## AuClCsRb(11-20) slab (R3m, No. 160), 12.0 Å thick film
PBEsol results
valence band maximum below the vacuum level: 4.66 eV

## AgBr3(10-10) slab (R-3m, No. 166), 12.1 Å thick film
r2SCAN results
valence band maximum below the vacuum level: 6.45 eV

## CdHg2ZnS4 (P3m1), (11-20) surface, 4.0 Å film
r2SCAN results
valence band maximum below the vacuum level: 6.01 eV

## Sr4CaO5 (I4/m), (001) surface, 7.6 Å film
LDA results
valence band maximum below the vacuum level: 4.04 eV

## LuNaSe2(11-20) slab (R-3m, No. 166), 4.0 Å thick film
r2SCAN results
valence band maximum below the vacuum level: 5.85 eV

## α-cristobalite BeF2 (P41212), (001) surface, 5.0 Å film
LDA results
valence band maximum below the vacuum level: 9.63 eV

## Br5PRb2(100) slab (I4mm, No. 107), 15.4 Å thick film
r2SCAN results
valence band maximum below the vacuum level: 6.01 eV

## Cl5Cs2NbSe(100) slab (I4mm, No. 107), 3.6 Å thick film
HSE06 results
valence band maximum below the vacuum level: 6.77 eV